Simulation summary

Q: What does LAK give for a neutral germanium-site vacancy (VGe) in IrGe2 (Fm-3m) (24-atom cell, Ge-rich) (remark: doubtful: it includes the strain energy of another functional's geometry)?
A: The formation energy E_f is 0.8 eV.

Q: What does BEEF-vdW give for TiMnS4 (C2/m)?
A: The average DOS within approximately ±0.4 eV of the Fermi level is 0.292 states/eV per atom, the spin polarisation near the Fermi level is -12.90 % and the largest local magnetic moment (spin contribution) is 2.838 μB.

Q: What does PET-OMat-S (machine-learned potential) give for a neutral phosphorus-site vacancy (VP) in AsP3 (R3) (36-atom cell, As-rich)?
A: The formation energy E_f is 1.7 eV.

Task: estimate the GGA-PBEsol result for the (100) surface of LaNiCuSi2 (I-4m2) (6.1 Å film).
Answer: electron work function 3.9 eV

Q: What does MACE-MPA-0 (machine-learned potential) give for CdInTlGeSe4 (I222)?
A: The V/N is 28 Å³/atom.

Q: What does GGA-PBEsol give for NbHfAlO6 (P42nm)?
A: The lowest zone-center optical phonon frequency (negative if imaginary) is 44.65 cm-1.

Q: What does v2-sregTM give for the (001) surface of Au2Ag3 (Immm) (14.3 Å film) (remark: doubtful)?
A: The electron work function is 4.3 eV.

Q: What does HSE12s give for CrNb5(010) (Cmmm) (20.0 Å film)?
A: The theoretical energy gap is 0.0 eV.

Q: What does GGA-PBEsol give for Sn substituting for Ge in Zr4Co7Ge6 (Im-3m) (1 in 12)?
A: The substitutional energy is 1.1 eV.

Task: estimate the r2SCAN+SOC result for ZnCa4Ba(110) (P4/mmm) (10.8 Å film) (remark: doubtful: it includes the strain energy of another functional's geometry).
Answer: surface energy σ 0.4 J/m2

Q: What does GW (G0W0@r2SCAN) give for ordered Mg0.5Hg0.25Zn0.25Se (Cm)?
A: The theoretical energy gap is 1.5 eV.

Q: What does r²SCAN give for a neutral S vacancy (site 4 of 5) in Cd6HgS5Se2 (R3m) (42-atom cell, from the pure elements)?
A: The formation energy E_f is 3.1 eV.

Q: What does HISS give for a freestanding sheet of SnAs (tin monoarsenide)?
A: The E_vac − E_VBM is 6.0 eV.

Q: What does r2SCAN+D3(BJ)-ATM give for the (010) surface of Sr2PdO4 (Pbam) (14.6 Å film)?
A: The E_vac − E_VBM is 3.9 eV.

Task: estimate the GGA-PBEsol result for neutral oxygen at an interstitial site (O_i) in Al4CuAg2Ir (P3m1) (32-atom cell, from the pure elements).
Answer: formation energy E_f -2.1 eV

Task: estimate the BEEF-vdW result for Al5Co2 (R-3m).
Answer: magnetic moment per atom 0.2 Bohr magnetons per atom

Q: What does HSE give for PdRb2SSe(100) (Cmc21) (7.4 Å film)?
A: The theoretical minimum direct band gap is 1.409 eV.

Task: estimate the LDA result for a neutral Mo vacancy (site 1 of 2) in NbMo3Se8 (P-6m2) (36-atom cell).
Answer: average DOS within approximately ±0.4 eV of the Fermi level 0.469 states/eV per atom

Q: What does HSE12 give for the (100) surface of RuAl2 (Fddd) (3.5 Å film) (remark: doubtful: it includes the strain energy of another functional's geometry)?
A: The surface energy σ is 2.4 J/m2.

Q: What does r2SCAN+rVV10 give for Ag2Au6Mn(100) (C2/m) (8.6 Å film)?
A: The electron work function is 4.7 eV.

Task: estimate the r²SCAN result for Al5Co(11-20) (P-3m1) (8.4 Å film) (remark: doubtful).
Answer: average DOS within approximately ±0.2 eV of the Fermi level 0.468 states/eV per atom

Task: estimate the vdW-DF3-opt1 result for an oxygen atom occupying a nitrogen lattice site (ON) (site 4 of 4) in ordered Ta1.75Nb0.25N (P3m1) (1 in 16).
Answer: average DOS within approximately ±0.4 eV of the Fermi level 0.442 states/eV per atom

Task: estimate the r²SCAN result for Ru5V4Sc (P4/mmm).
Answer: average DOS within approximately ±0.2 eV of the Fermi level 1.109 states/eV per atom

Q: What does r²SCAN give for a neutral Fe vacancy (site 2 of 3) in Fe5Co6Si (Immm) (24-atom cell, from the pure elements)?
A: The formation energy E_f is 2.5 eV.

Task: estimate the vdW-DF-cx result for InPdSr(001) (Pnma) (12.7 Å film).
Answer: average DOS within approximately ±0.2 eV of the Fermi level 0.603 states/eV per atom

Q: What does HISS give for Zr2CoPtCu2Al2 (P-4m2)?
A: The theoretical energy gap is 0.0 eV.

Task: estimate the r2SCAN+rVV10 result for an arsenic atom occupying a germanium lattice site (AsGe) (site 2 of 3) in ordered Sn0.125Ge0.75Si0.125 (I-4) (1 in 24) (remark: doubtful).
Answer: substitutional energy 0.4 eV

Q: What does r²SCAN give for CuRh3(10-10) (R-3m) (7.7 Å film)?
A: The surface energy σ is 2.4 J/m2.

Task: estimate the r²SCAN result for a silicon atom occupying an aluminum lattice site (SiAl) (next to 9 Al, 2 Mo and 3 Ru) in Al4RuMo (Cmmm) (1 in 24).
Answer: average DOS within approximately ±0.4 eV of the Fermi level 0.779 states/eV per atom

Q: What does HSE give for a (10-10) film of ZrTiMn4 (about 12 Å thick)?
A: The theoretical energy gap is 0.0 eV.

Q: What does GGA-PBEsol give for a silver atom occupying a potassium lattice site (AgK) in FeKFr2F6 (Fm-3m) (1 in 4)?
A: The a-axis length is 9.022 angstrom, the mean distance between the dopant and its 6 nearest neighbours is 2.519 angstrom and the change in average atomic volume is -1.997 %.

Q: What does HSE give for L21 GaCo2Ta(110) (8.3 Å film)?
A: The average DOS within approximately ±0.2 eV of the Fermi level is 0.267 states/eV per atom, the spin polarisation near the Fermi level is 59.70 % and the largest local magnetic moment (spin contribution) is 1.506 μB.